[r2SCAN] Al7O9N [C2/m]: shear modulus = 107 GPa, Young's modulus = 273 GPa
[r2SCAN] barium thorium phosphide (BaTh5P6) [P-3m1]: shear modulus = 50 GPa, Young's modulus = 129 GPa
[r2SCAN] Mg3Ni20B6 [Fm-3m]: shear modulus = 96 GPa, Young's modulus = 251 GPa
[r2SCAN] zirconium tantalum carbide (Zr3Ta8C7) [P-3m1]: shear modulus = 163 GPa, Young's modulus = 404 GPa
[r2SCAN] Ta48Ge15Sb [P1]: shear modulus = 81 GPa, Young's modulus = 215 GPa
[r2SCAN] scandium vanadium silicide (Sc2V3Si4) [Pnma]: shear modulus = 110 GPa, Young's modulus = 266 GPa
[r2SCAN] Ca-Rh-Ga compound CaRh2Ga2 [I4/mmm]: shear modulus = 42 GPa, Young's modulus = 110 GPa
[r2SCAN] lanthanum silicide (La5Si4) [P4_12_12]: shear modulus = 29 GPa, Young's modulus = 75 GPa
[r2SCAN] mercury scandium hafnium sulfide (HgSc2HfS6) [C2/m]: shear modulus = 20 GPa, Young's modulus = 47 GPa
[r2SCAN] TbY2Ni6B6C3 [I4/mmm]: shear modulus = 82 GPa, Young's modulus = 215 GPa
[r2SCAN] TaSbO4 [Pna21]: shear modulus = 57 GPa, Young's modulus = 138 GPa
[r2SCAN] W-Ni-Pt compound W2NiPt3 [Pmmm]: shear modulus = 138 GPa, Young's modulus = 359 GPa
[PBEsol] Sc-Ag-Ga-Sn compound Sc8Ag4Ga3Sn [Pm-3m]: shear modulus = 41 GPa, Young's modulus = 108 GPa
[r2SCAN] Sn(SO4)2 [P2_1/c]: shear modulus = 33 GPa, Young's modulus = 83 GPa
[r2SCAN] Er-Pd-Cu compound ErPdCu4 [F-43m]: shear modulus = 48 GPa, Young's modulus = 128 GPa
[r2SCAN+rVV10] aluminum tantalum molybdenum oxide (AlTaMoO6) [P2_1/c]: shear modulus = 117 GPa, Young's modulus = 300 GPa
[r2SCAN+rVV10] BiZnInOF6 [P2_1/c]: shear modulus = 35 GPa, Young's modulus = 94 GPa
[r2SCAN] palladium gold nitride (Pd3AuN) [Pm-3m]: shear modulus = 35 GPa, Young's modulus = 99 GPa
[r2SCAN] Rb17Sc3In16Hf2O40 [Pm]: shear modulus = 46 GPa, Young's modulus = 117 GPa
[r2SCAN] Mg2Cr8Pd9Pt4Ag [P4/mmm]: shear modulus = 76 GPa, Young's modulus = 195 GPa
[r2SCAN] silver aluminum oxide (AgAl2O4) [P2_1/m]: shear modulus = 55 GPa, Young's modulus = 144 GPa
[r2SCAN] tantalum niobium germanide (TaNb2Ge6) [C222]: shear modulus = 117 GPa, Young's modulus = 282 GPa
[r2SCAN] Sm3Y2Pt2Pb [I-42m]: shear modulus = 23 GPa, Young's modulus = 63 GPa
[r2SCAN+rVV10] Rb4SeS3 [P31m]: shear modulus = 8 GPa, Young's modulus = 21 GPa
[r2SCAN+rVV10] Ba7Ga3 [P63mc]: shear modulus = 5 GPa, Young's modulus = 14 GPa
[r2SCAN+rVV10] Cs2S6O19 [P-1]: shear modulus = 7 GPa, Young's modulus = 18 GPa
[r2SCAN+rVV10] CsSe3S3 [P-1]: shear modulus = 5 GPa, Young's modulus = 12 GPa
[r2SCAN+D4] bismuth oxide (Bi4O7) [P-1]: shear modulus = 43 GPa, Young's modulus = 110 GPa
[r2SCAN+rVV10] CdZn3S4 [Pmn21]: shear modulus = 28 GPa, Young's modulus = 76 GPa
[r2SCAN] titanium tungsten nitride (TiWN2) [P6_3/mmc]: shear modulus = 164 GPa, Young's modulus = 423 GPa
[r2SCAN+rVV10] palladium osmium telluride (Pd2OsTe6) [P-31m]: shear modulus = 23 GPa, Young's modulus = 63 GPa
[PBEsol] barium neodymium cadmium hydride (Ba2Nd2Cd2H) [I-4]: shear modulus = 15 GPa, Young's modulus = 39 GPa